[HSE06] Ga3Al2As3Te3 in P31m, trigonal: computed E_g^dir = 1.27 eV